Calculated properties

[r2SCAN+rVV10] KSmS2 in R-3m (remark: 4f moments left out): magnetic moment = 0.00 μB/atom
[r2SCAN] intermetallic Ti5Mn4Ag in P4/mmm, no. 123 (remark: the magnetic order is undecided): magnetic moment = 0.21 μB/atom
[r2SCAN] AgCd15O8Te8 in C2, no. 5 (remark: the magnetic order is undecided): magnetic moment = 0.03 μB/atom
[LDA] zirconium ruthenium oxide Zr3RuO in Cmcm, no. 63: magnetic moment = 0.00 μB/atom